Within GGA-PBEsol, ordered ThNBr0.5Cl0.5 [P2_1/m, monoclinic] ((001) biaxial strain, ε = -1.5%) is found to have a volume of 19.3 Å³ per atom.
K2PtBr4 [P4/mmm, tetragonal] ((001) biaxial strain, ε = +2.4%) was studied in B3LYP, where its calculated smallest direct gap equals 3.166 eV.
Within GGA-PBEsol, a 2D sheet of HfSn2SSe5 is found to have a lattice constant a of 3.743 Å, a lattice constant b of 19.66 Å, a mean distance to the nearest neighbour of 2.640 Å, a height between the outermost atoms of 3.279 Å, a shortest distance from S to its first shell of neighbours of 2.503 Å and a longest distance from S to its first shell of neighbours of 2.713 Å.
Within r²SCAN, GeSc2Se2Te2 [I-4m2] (-1.6% biaxial strain in the (001) plane) is found to have an energy relative to the unstrained cell of 7.179 meV/atom and a mean in-plane stress, positive in tension of -2.733 GPa.